First-principles data

hydroxylated wurtzite ZnO(10-10), with 3.0 terminal OH, 3.0 bridging OH and 3.0 H2O per nm², surface Zn atom (bonded to 4 O, and to O of the adsorbate; 1.4 Å below the adsorbate-free surface's top heavy atom) beside reacted HCOOH (split into CHO2 (on Zn) and H (on O)), coverage 0.75 per nm² / r²SCAN ΔSCF on r²SCAN+rVV10 geometries (remark: other products may be lower) / core-level Zn 2p3/2 binding-energy shift (relative to the substrate's own line) 0.48 eV / initial-state part of the Zn 2p3/2 shift (relative to the substrate's own line) 0.01 eV / final-state (screening) part of the Zn 2p3/2 shift (relative to the substrate's own line) 0.47 eV